Simulation summary

He + Y system (two neutral atoms in free space), lowest-energy spin-unrestricted solution found; scalar-relativistic r²SCAN; excess of α over β electrons at an interatomic distance of 0.07 Å: 5; excess of α over β electrons at an interatomic distance of 0.1 Å: 5; excess of α over β electrons at an interatomic distance of 0.125 Å: 5; excess of α over β electrons at an interatomic distance of 0.15 Å: 3; excess of α over β electrons at an interatomic distance of 0.2 Å: 5; excess of α over β electrons at an interatomic distance of 0.25 Å: 5
an isolated pair of neutral Rh and Os atoms, lowest electronic state found, spin-unrestricted; scalar-relativistic LDA (remark: unlike r2SCAN's); excess of α over β electrons at an interatomic distance of 0.7 Å: 3; excess of α over β electrons at an interatomic distance of 1 Å: 1; excess of α over β electrons at an interatomic distance of 1.8 Å: 1
Os + Pt system (two neutral atoms in free space), lowest-energy spin-unrestricted solution found; scalar-relativistic LDA (remark: unlike r2SCAN's); excess of α over β electrons at an interatomic distance of 1 Å: 2; excess of α over β electrons at an interatomic distance of 1.2 Å: 0.00; excess of α over β electrons at an interatomic distance of 1.8 Å: 2
Mg + Ca system (two neutral atoms in free space), lowest-energy spin-unrestricted solution found; scalar-relativistic MP2 (remark: unlike r2SCAN's); excess of α over β electrons at an interatomic distance of 2.2 Å: 2
K + Ge system (two neutral atoms in free space), lowest-energy spin-unrestricted solution found; scalar-relativistic r²SCAN; excess of α over β electrons at an interatomic distance of 1.8 Å: 1; excess of α over β electrons at an interatomic distance of 2 Å: 1; excess of α over β electrons at an interatomic distance of 2.2 Å: 3; excess of α over β electrons at an interatomic distance of 2.4 Å: 3; excess of α over β electrons at an interatomic distance of 2.6 Å: 3
Ge + Hg system (two neutral atoms in free space), lowest-energy spin-unrestricted solution found; scalar-relativistic r²SCAN; excess of α over β electrons at an interatomic distance of 1.5 Å: 2; excess of α over β electrons at an interatomic distance of 1.6 Å: 2; excess of α over β electrons at an interatomic distance of 1.8 Å: 2; excess of α over β electrons at an interatomic distance of 2 Å: 2; excess of α over β electrons at an interatomic distance of 2.2 Å: 2; excess of α over β electrons at an interatomic distance of 2.4 Å: 2
Al + Ti system (two neutral atoms in free space), lowest-energy spin-unrestricted solution found; scalar-relativistic r²SCAN; excess of α over β electrons at an interatomic distance of 1 Å: 5; excess of α over β electrons at an interatomic distance of 1.2 Å: 1; excess of α over β electrons at an interatomic distance of 1.3 Å: 1; excess of α over β electrons at an interatomic distance of 1.4 Å: 1; excess of α over β electrons at an interatomic distance of 1.5 Å: 1; excess of α over β electrons at an interatomic distance of 1.6 Å: 1
Kr + Ru system (two neutral atoms in free space), lowest-energy spin-unrestricted solution found; scalar-relativistic Hartree-Fock (remark: the basis may hold a barely bound electron too tightly; unlike r2SCAN's); excess of α over β electrons at an interatomic distance of 0.35 Å: 2